CoPt₂Rb₂S₄ (C2/m)
functional: r2SCAN+rVV10
hole effective mass at 4° from the c axis: 3.5 m_e
hole effective mass at 4 degrees from the direction perpendicular to the bc plane: 4.8 m_e

Na₈O₁₄Ti₅ (P-1)
functional: r2SCAN meta-GGA
hole eff. mass (4° from [111]): 36 m_e

Cs₂F₄Pb (I4/mmm)
functional: r2SCAN meta-GGA
hole eff. mass (ab plane): 0.42 m_e

F₆IrTl₃ (Immm)
functional: r2SCAN meta-GGA
effective mass of holes in the a direction: 12 m_e
hole mass parallel to the c-axis: 19 m_e
hole effective mass along b: 36 m_e